First-principles data

The recoil ejection of HfBr from the surface of hydroxylated monoclinic HfO2(001), with 7.6 bridging OH per nm², then modified (OH replaced by Br: 3.8 per nm²) (HfBr with its shared ligands kicked outward normal to the surface, its Hf bonded to 5 surface O atoms and its Br atoms making 1 bonds to surface Hf, Hf 2.60 Å under the uppermost atom, 1.06 nm², 0 K) was studied in r2SCAN, where its average net atomic charge (Bader) per O atom bonded to it before the recoil is applied equals -1.31 e.